Calculated properties

AuSn4Se2S (P2/m) by r2SCAN+rVV10 → stiffness coefficient c44 37.3 GPa, stiffness coefficient c55 38.0 GPa, stiffness coefficient c66 24.8 GPa, stiffness coefficient c15 -17.4 GPa, stiffness coefficient c25 24.0 GPa, stiffness coefficient c35 -0.7 GPa
HfTiPd4Zn2 (P4/mmm) by DFT (r2SCAN) → stiffness coefficient c11 231 GPa, stiffness coefficient c12 106 GPa, stiffness coefficient c13 159 GPa, stiffness coefficient c33 182 GPa, stiffness coefficient c44 67.8 GPa, stiffness coefficient c66 15.4 GPa
Pd5SnSe2 (I4/mmm) by r2SCAN+rVV10 → stiffness coefficient c11 135 GPa, stiffness coefficient c12 61.9 GPa, stiffness coefficient c13 40.5 GPa, stiffness coefficient c33 61.2 GPa, stiffness coefficient c44 32.4 GPa, stiffness coefficient c66 63.2 GPa
Hf4C3O (Cmmm) by DFT (r2SCAN) → stiffness coefficient c11 461 GPa, stiffness coefficient c12 113 GPa, stiffness coefficient c13 134 GPa, stiffness coefficient c22 517 GPa, stiffness coefficient c23 107 GPa, stiffness coefficient c33 489 GPa
Mg2ZrPd (F-43m) by DFT (r2SCAN) → stiffness coefficient c11 124 GPa, stiffness coefficient c12 74.9 GPa, stiffness coefficient c44 63.1 GPa
Li6CuB4O10 (P1) by DFT (r2SCAN) → stiffness coefficient c44 30.8 GPa, stiffness coefficient c55 42.7 GPa, stiffness coefficient c66 56.6 GPa, stiffness coefficient c14 4.0 GPa, stiffness coefficient c15 -1.9 GPa, stiffness coefficient c16 -64.3 GPa
Na4HgP2 (R-3m) by r2SCAN+rVV10 → stiffness coefficient c11 51.4 GPa, stiffness coefficient c12 12.7 GPa, stiffness coefficient c13 11.4 GPa, stiffness coefficient c33 73.0 GPa, stiffness coefficient c44 7.2 GPa, stiffness coefficient c14 -2.6 GPa
C20H26N4 (P-1) by r2SCAN+rVV10 → stiffness coefficient c24 0.4 GPa, stiffness coefficient c25 -0.3 GPa, stiffness coefficient c26 -2.7 GPa, stiffness coefficient c34 -0.3 GPa, stiffness coefficient c35 -2.5 GPa, stiffness coefficient c36 1.9 GPa
CrFe5Ir6 (Immm) by DFT (r2SCAN) → stiffness coefficient c11 359 GPa, stiffness coefficient c12 217 GPa, stiffness coefficient c13 156 GPa, stiffness coefficient c22 341 GPa, stiffness coefficient c23 222 GPa, stiffness coefficient c33 354 GPa
BiCu2VO6 (P-1) by DFT (r2SCAN) → stiffness coefficient c24 -28.1 GPa, stiffness coefficient c25 0.4 GPa, stiffness coefficient c26 -0.4 GPa, stiffness coefficient c34 -33.8 GPa, stiffness coefficient c35 -2.3 GPa, stiffness coefficient c36 0.5 GPa
IrPt3Sn4 (P2/m) by DFT (r2SCAN) → stiffness coefficient c44 29.5 GPa, stiffness coefficient c55 71.2 GPa, stiffness coefficient c66 72.3 GPa, stiffness coefficient c15 0.6 GPa, stiffness coefficient c25 2.5 GPa, stiffness coefficient c35 -1.3 GPa
Hf7SiO16 (P-1) by DFT (r2SCAN) → stiffness coefficient c24 -37.0 GPa, stiffness coefficient c25 14.7 GPa, stiffness coefficient c26 0.0 GPa, stiffness coefficient c34 -16.6 GPa, stiffness coefficient c35 8.5 GPa, stiffness coefficient c36 11.5 GPa
PdC10N2H8Br2Cl2 (P-1) by r2SCAN+rVV10 → stiffness coefficient c44 10.4 GPa, stiffness coefficient c55 13.2 GPa, stiffness coefficient c66 10.3 GPa, stiffness coefficient c14 4.4 GPa, stiffness coefficient c15 -8.5 GPa, stiffness coefficient c16 -1.1 GPa
LaRh2Ga (Pmmn) by DFT (r2SCAN) → stiffness coefficient c44 21.8 GPa, stiffness coefficient c55 21.1 GPa, stiffness coefficient c66 34.2 GPa
CuSe2 (Pa-3) by DFT (r2SCAN) → stiffness coefficient c11 100 GPa, stiffness coefficient c12 58.5 GPa, stiffness coefficient c44 36.3 GPa
Mg4RhIrSi2 (P-6m2) by DFT (r2SCAN) → stiffness coefficient c11 253 GPa, stiffness coefficient c12 114 GPa, stiffness coefficient c13 44.2 GPa, stiffness coefficient c33 138 GPa, stiffness coefficient c44 72.9 GPa